First-principles data

Gallium-site cobalt (Co_Ga) in β-gallia (at the Ga site with 6 O neighbors (average distance 2.00 Å), spin moment 2 μB in the 0 charge state and 3 μB in the -1 charge state, with the 0 charge state in a metastable structure) was studied in HISS (remark: a lower electronic state was found; the host also self-traps holes; from an extrapolated curve; such barriers missed their lab check, and real ones can be far lower), where its classical thermal barrier for hole capture from the 1D configuration-coordinate model, starting charge state -1 equals 0.35 eV.
Within HSE06, an oxygen monovacancy (V_O) in quartz-type germanium oxide (overall spin moment 1 μB when the defect charge is +1, 0 μB when it is 0, metastable arrangement when it is 0) (remark: one charge is never the lowest (negative U); such barriers missed their lab check, and real ones can be far lower) is found to have a classical electron capture barrier at charge +1 from the configuration coordinate diagram of 0.09 eV, a Marcus barrier for electron capture in charge state +1 of 0.07 eV and a Marcus activation energy for hole capture by the defect in charge state 0 of 1.01 eV.
Indium-site cadmium (Cd_In) in cubic indium sesquioxide (6-fold O-coordinated In site, mean distance 2.19 Å, total magnetic moment 1 μB for q = 0 and 0 μB for q = -1) was studied in HISS (remark: the host also self-traps holes; from an extrapolated curve; such barriers missed their lab check, and real ones can be far lower), where its classical thermal barrier for hole capture from the 1D configuration-coordinate model, starting charge state -1 equals 0.07 eV.
Within r2SCAN, a defect pair of oxygen-site carbon and hafnium-site tin (C_O–Sn_Hf) in monoclinic hafnium dioxide (at the O site with 3 Hf neighbors (average distance 2.08 Å), spin moment 0 μB in the +2 charge state and 1 μB in the +1 charge state, with the +1 charge state in a metastable structure) (remark: it has rearranged away from the named sites; one charge is never the lowest (negative U); from an extrapolated curve; such barriers missed their lab check, and real ones can be far lower) is found to have a classical electron capture barrier at charge +2 from the configuration coordinate diagram of 0.01 eV and a Marcus barrier for electron capture in charge state +2 of 0.02 eV.
Within HSE06, a defect pair of silicon-site carbon and silicon-site germanium (C_Si–Ge_Si) in β-trisilicon tetranitride (overall spin moment 1 μB when the defect charge is +1, 0 μB when it is 0, metastable arrangement when it is 0) (remark: one vibration describes it poorly; from an extrapolated curve; such barriers missed their lab check, and real ones can be far lower) is found to have a classical thermal barrier for hole capture from the 1D configuration-coordinate model, starting charge state 0 of 0.30 eV and a Marcus activation energy for hole capture by the defect in charge state 0 of 0.13 eV.
A defect pair of a substitutional carbon dopant and chromium in an interstitial position (C_Si–Cr_i) in diamond cubic elemental silicon (overall spin moment 5 μB when the defect charge is +1, 4 μB when it is 0, metastable arrangement when it is +1) was studied in r2SCAN (remark: the pair isn't bound at some charges; the carrier changes its orbital on the way; such barriers missed their lab check, and real ones can be far lower), where its classical thermal barrier for hole capture from the 1D configuration-coordinate model, starting charge state 0 equals 0.07 eV.
Within DD-r2SCAN, a defect pair of carbon-site oxygen and a carbon monovacancy (O_C–V_C) in 4H-carborundum (at the h site of C and the k site of C, spin moment 1 μB in charge state +1 and 0 μB in charge state 0) (remark: such barriers missed their lab check, and real ones can be far lower) is found to have a classical electron capture barrier at charge +1 from the configuration coordinate diagram of 0.64 eV, a Marcus barrier for electron capture in charge state +1 of 0.59 eV and a Marcus activation energy for hole capture by the defect in charge state 0 of 0.82 eV.
An oxygen monovacancy (V_O) in zircon (ZrSiO4) (net spin moment: 1 μB for charge +1, 0 μB for charge 0) was studied in DD-r2SCAN (remark: one charge is never the lowest (negative U); such barriers missed their lab check, and real ones can be far lower), where its classical electron capture barrier at charge +1 from the configuration coordinate diagram equals 1.33 eV, its Marcus barrier for electron capture in charge state +1 equals 1.02 eV, its classical thermal barrier for hole capture from the 1D configuration-coordinate model, starting charge state 0 equals 1.11 eV and its Marcus activation energy for hole capture by the defect in charge state 0 equals 1.02 eV.
Within DD-r2SCAN, zirconium-site titanium (Ti_Zr) in m-zirconium oxide (net spin moment: 1 μB for charge -1, 2 μB for charge -2) (remark: from an extrapolated curve; such barriers missed their lab check, and real ones can be far lower) is found to have a classical electron capture barrier at charge -1 from the configuration coordinate diagram of 0.02 eV and a Marcus barrier for electron capture in charge state -1 of 0.03 eV.
Magnesium-site platinum (Pt_Mg) in rock-salt magnesia (net spin moment: 0 μB for charge +2, 1 μB for charge +1) was studied in HSE06 (remark: the carrier changes its orbital on the way; from an extrapolated curve; such barriers missed their lab check, and real ones can be far lower), where its classical electron capture barrier at charge +2 from the configuration coordinate diagram equals 0.68 eV.
Aluminum-site hafnium (Hf_Al) in wurtzite aluminium nitride [P63mc] (net spin moment: 0 μB for charge +1, 1 μB for charge 0) was studied in DD-r2SCAN (remark: from an extrapolated curve; such barriers missed their lab check, and real ones can be far lower), where its classical electron capture barrier at charge +1 from the configuration coordinate diagram equals 0.06 eV.
Within DD-r2SCAN, lanthanum-site carbon (C_La) in A-type lanthanum(III) oxide (net spin moment: 1 μB for charge -4, 0 μB for charge -5) (remark: the same atoms are lower as another defect; an unsure charge correction; such barriers missed their lab check, and real ones can be far lower) is found to have a classical electron capture barrier at charge -4 from the configuration coordinate diagram of 0.00 eV and a Marcus barrier for electron capture in charge state -4 of 0.00 eV.
Nitrogen in an interstitial position (N_i) in hafnium zirconate [Pc] (net spin moment: 1 μB for charge -2, 0 μB for charge -3) was studied in HSE06 (remark: one charge is never the lowest (negative U); the same atoms are lower as another defect; the host also self-traps holes; from an extrapolated curve; such barriers missed their lab check, and real ones can be far lower), where its classical thermal barrier for hole capture from the 1D configuration-coordinate model, starting charge state -3 equals 0.46 eV.
S on N's site next to Sn on Ga's site in wurtzite GaN [P63mc] (net spin 0 μB at charge +2 and 1 μB at charge +1, in a metastable form at charge +2) was studied in DD-r2SCAN (remark: the pair isn't bound at some charges; from an extrapolated curve; such barriers missed their lab check, and real ones can be far lower), where its classical electron capture barrier at charge +2 from the configuration coordinate diagram equals 0.03 eV, its Marcus barrier for electron capture in charge state +2 equals 0.04 eV and its Marcus activation energy for hole capture by the defect in charge state +1 equals 1.56 eV.
A defect pair of arsenic-site oxygen and an arsenic monovacancy (O_As–V_As) in zinc-blende gallium(III) arsenide [F-43m] (net spin moment: 0 μB for charge 0, 1 μB for charge -1) was studied in HISS (remark: one charge is never the lowest (negative U); the same atoms are lower as another defect; such barriers missed their lab check, and real ones can be far lower), where its classical electron capture barrier at charge 0 from the configuration coordinate diagram equals 0.01 eV, its Marcus barrier for electron capture in charge state 0 equals 0.01 eV and its Marcus activation energy for hole capture by the defect in charge state -1 equals 0.69 eV.
Within DD-r2SCAN, a defect pair of zinc-site gallium and an oxygen monovacancy (Ga_Zn–V_O) in wurtzite zinc(II) oxide [P63mc] (overall spin moment 0 μB when the defect charge is +3, 1 μB when it is +2, metastable arrangement when it is +2) (remark: one charge is never the lowest (negative U); the pair isn't bound at some charges; such barriers missed their lab check, and real ones can be far lower) is found to have a classical thermal barrier for hole capture from the 1D configuration-coordinate model, starting charge state +2 of 0.21 eV.
Aluminum-site tungsten (W_Al) in α-aluminium oxide [R-3c] (net spin moment: 0 μB for charge +3, 1 μB for charge +2) was studied in HSE06 (remark: the carrier changes its orbital on the way; a lower state was found; such barriers missed their lab check, and real ones can be far lower), where its classical thermal barrier for hole capture from the 1D configuration-coordinate model, starting charge state +2 equals 0.27 eV and its Marcus activation energy for hole capture by the defect in charge state +2 equals 0.24 eV.
Within HSE06, a defect pair of silicon-site aluminum and silicon-site arsenic (Al_Si–As_Si) in low quartz (silicon dioxide) (net spin moment: 1 μB for charge +1, 0 μB for charge 0) (remark: from an extrapolated curve; such barriers missed their lab check, and real ones can be far lower) is found to have a classical thermal barrier for hole capture from the 1D configuration-coordinate model, starting charge state 0 of 0.05 eV and a Marcus activation energy for hole capture by the defect in charge state 0 of 0.09 eV.
Yttrium-site copper (Cu_Y) in cubic yttrium(III) oxide [Ia-3] (at the Y site with 6 O neighbors (average distance 2.28 Å), spin moment 2 μB in the 0 charge state and 1 μB in the -1 charge state, with the 0 charge state in a metastable structure) was studied in DD-r2SCAN (remark: such barriers missed their lab check, and real ones can be far lower), where its classical electron capture barrier at charge 0 from the configuration coordinate diagram equals 2.48 eV.
Silicon-site antimony (Sb_Si) in sinoite (disilicon dinitride oxide) (overall spin moment 1 μB when the defect charge is -2, 0 μB when it is -3, metastable arrangement when it is -2) was studied in HISS (remark: one charge is never the lowest (negative U); the same atoms are lower as another defect; such barriers missed their lab check, and real ones can be far lower), where its classical electron capture barrier at charge -2 from the configuration coordinate diagram equals 0.01 eV and its Marcus barrier for electron capture in charge state -2 equals 0.01 eV.
Within r2SCAN, oxygen-site nitrogen (N_O) in anatase titania (overall spin moment 1 μB when the defect charge is +2, 0 μB when it is +1, metastable arrangement when it is +2) (remark: one charge is never the lowest (negative U); the host also self-traps holes; from an extrapolated curve; such barriers missed their lab check, and real ones can be far lower) is found to have a classical thermal barrier for hole capture from the 1D configuration-coordinate model, starting charge state +1 of 0.05 eV.
Ru on Sn's site in rutile SnO2 [P42/mnm] (net spin 3 μB at charge +1 and 2 μB at charge 0) was studied in DD-r2SCAN (remark: such barriers missed their lab check, and real ones can be far lower), where its classical electron capture barrier at charge +1 from the configuration coordinate diagram equals 0.63 eV, its Marcus barrier for electron capture in charge state +1 equals 0.65 eV, its classical thermal barrier for hole capture from the 1D configuration-coordinate model, starting charge state 0 equals 0.52 eV and its Marcus activation energy for hole capture by the defect in charge state 0 equals 0.47 eV.
Within DD-r2SCAN, cadmium-site lead (Pb_Cd) in zinc-blende cadmium(II) telluride [F-43m] (net spin moment: 0 μB for charge +2, 1 μB for charge +1) (remark: from an extrapolated curve; such barriers missed their lab check, and real ones can be far lower) is found to have a classical electron capture barrier at charge +2 from the configuration coordinate diagram of 1.34 eV.
Mo on Ti's site in tetragonal SrTiO3 [I4/mcm] (net spin 1 μB at charge +1 and 2 μB at charge 0) was studied in HSE06 (remark: the carrier changes its orbital on the way; depends on the cell's size; may include a distortion of the host itself; from an extrapolated curve; such barriers missed their lab check, and real ones can be far lower), where its classical thermal barrier for hole capture from the 1D configuration-coordinate model, starting charge state 0 equals 1.01 eV.